crystal & space group & case & theory & remark & result & observed \\
\hline
SrSc$_{2}$ZrO$_{6}$ & P4/mmm, no. 123 & - & GGA-PBEsol & - & density 4.881 g/cm³; mean distance to the nearest neighbour 2.122 Å; lattice constant a 3.914 Å; lattice constant c 8.099 Å; mean distance from the Sr site to its 4 nearest neighbours 2.768 Å & - \\
SrPbTi2O6 & P4/mmm & P4/mmm order with 67% unlike pairs & GGA-PBEsol & doubtful: the cell's symmetry or starting geometry may have kept it from a lower structure & density 6.750 g/cm³; mean distance to the nearest neighbour 2.116 Å & - \\
tantalum metal & Fm$\bar{3}$m, no. 225 & - & GGA-PBE & - & density 15.95 g/cm³; mean distance to the nearest neighbour 2.987 Å; lattice constant a 4.224 Å; mean distance from the Ta site to its 12 nearest neighbours 2.987 Å & Ta (Im-3m): density = 16.69 g/cm³ (298 K) \\
sodium indate & R$\bar{3}$m, no. 166 & - & GGA-PBE & - & density 4.455 g/cm³; mean distance to the nearest neighbour 2.156 Å; lattice constant a 3.356 Å; lattice constant c 19.47 Å; mean distance from the Na site to its 2 nearest neighbours 2.130 Å & - \\
hafnium monocarbide & R3m, no. 160 & - & GGA-PBEsol & - & density 10.22 g/cm³; mean distance to the nearest neighbour 2.151 Å; lattice constant a 3.581 Å; lattice constant c 58.51 Å; mean distance from the Hf site to its 4 nearest neighbours 2.160 Å & HfC (fcc, Fm-3m): density = 12.67 g/cm³ \\
platinum monosilicide & P6$_{3}$mc, no. 186 & - & GGA-PBEsol & - & density 9.796 g/cm³; mean distance to the nearest neighbour 2.321 Å; lattice constant a 3.553 Å; lattice constant c 6.921 Å; shortest distance from Pt to another atom 2.321 Å & PtSi (MnP type, Pnma): density = 12.394 g/cm³ (X-ray density) \\
MnFeCo$_{3}$Ni$_{3}$ & Pmm2, no. 25 & - & GGA-PBEsol & - & density 9.142 g/cm³; mean distance to the nearest neighbour 2.440 Å; lattice constant a 3.468 Å; lattice constant b 3.515 Å; lattice constant c 6.910 Å; mean distance from the Co site to its 12 nearest neighbours 2.460 Å & - \\
YAuO3 & R32 & - & GGA-PBEsol & - & density 8.077 g/cm³; mean distance to the nearest neighbour 2.176 Å; lattice constant a 5.445 Å; lattice constant c 16.04 Å; mean distance from the Au site to its 6 nearest neighbours 2.214 Å & - \\